Calculated properties

Cu₂NiTi [P2₁/m], (001) plane strained biaxially by +0.5% | r2SCAN | volume 12.4 Å³/atom
BiNbO4 [Cmc21], -2% uniaxial strain along [010] | LAK | calculated band gap 2.90 eV; vs expt.: unstrained BiNbO4 (phase not stated): band gap 2.6 eV